cubic trimolybdenum silicide (Mo3Si) [Pm-3n], Ge_Mo defect; RPBE on r2SCAN geometries (remark: not checked against measurements); heat of solution of germanium (references: bulk Ge and bulk Mo): 1.97 eV
hexagonal pentatitanium trisilicide (Ti5Si3) [P63/mcm], chlorine trapped by the silicon vacancy, Cl adjacent to 9 Ti and 2 Si, including the cost of creating the vacancy, HCl as Cl source with H2 as by-product, elemental reservoir for the removed Si; PBEsol on rescaled r2SCAN geometries (remark: not checked against measurements); heat of solution without zero-point correction: 2.22 eV; solution energy including r2SCAN zero-point energy: 2.21 eV
tetragonal Ta4N3 [I4/mmm], K_Ta defect, vacancy-ordered rock-salt structure, lowest-energy inequivalent site; PBEsol on r2SCAN geometries (remark: not checked against measurements); heat of solution of potassium (references: bulk K and bulk Ta): 3.84 eV
interstitial Cr in amorphous InGaZnO4, charge q = +4, EF − E_VBM = Eg/2, mean of the per-cell minimum-energy sites; r2SCAN+rVV10 on r2SCAN geometries (remark: not checked against measurements; a learned potential made the glass); solution energy relative to bulk Cr: -3.92 eV; solution energy relative to a free Cr atom: -7.67 eV